Computed values

## Cu2AuLa, slab cut parallel to the (11-20) plane, about 9 Å thick (on the ordered crystal's own axes), with Ag for the outermost Au
HSE06 results
theoretical E_gap: 0.00 eV

## Al2TeSe4 (space group I4/m), P substituting for Se, 1 in 16
MS2 results
remark: doubtful: it includes the strain energy of another functional's geometry
substitution energy: 1.86 eV